Calculated properties

Calculations on MoSc3O6 in R-3 with DFT-HSE06 yield a net magnetic moment μ of 0.00 Bohr magnetons per atom.

With DFT-r2SCAN, we obtain for Pt5Mg2Ge(201) in Pbam (remark: on (201), with the saddle 0.06 eV below the gas) a r2SCAN E_act for surface dissociation of H2O (gas-phase initial state) of 0.00 eV.

With r2SCAN, quasi-harmonic to first order, we obtain for B2 AlNi a direction-averaged linear expansion coefficient αL(300 K) computed with the r2SCAN functional of 11.4 ×10⁻⁶ K⁻¹, an average linear thermal expansion coefficient from 300 to 1000 K calculated with r2SCAN of 12.4 ×10⁻⁶ K⁻¹, a r2SCAN-calculated mean Grüneisen constant at 300 K of 1.86 and a thermal pressure coefficient αK_T at 300 K calculated with r²SCAN of 5.87 MPa/K. Experimentally, AlNi (Pm-3m) has a linear thermal expansion coefficient of 15.1 10⁻⁶/K (B2 (CsCl type)).

Calculations on ZrS in P4/nmm with DFT-r2SCAN yield an elongation of the equilibrium crystal shape of 1, a flatness of the crystal's equilibrium form of 2.03, a surface area fraction of the dominant form on the equilibrium crystal shape of 50 %, a weighted surface energy γ̄ (Wulff shape) of 0.53 J/m^2, a ΔEf (5 nm particle) of -1.568 eV atom⁻¹ and a particle sphericity from the Wulff construction of 0.76.

Calculations on Ga2Sc in P6/mmm with DFT-r2SCAN yield a density of 5.84 g cm⁻³, a decomposition energy (negative if stable) of 12 meV per atom, an E_coh of 3.85 eV atom⁻¹ and an electronic DOS g(EF) of 0.37 per eV per atom.

With DD-RSH-CAM with spin-orbit coupling, we obtain for CaSrGe in Pnma a calculated bandgap energy of 0.80 eV.

Calculations on Mg13In3 in P-6m2 with DFT-r2SCAN yield a bulk modulus B0 of 43 GPa.

Calculations on GaAgPd2 in P4/mmm with DFT-r2SCAN yield a bulk modulus B0 of 145 GPa.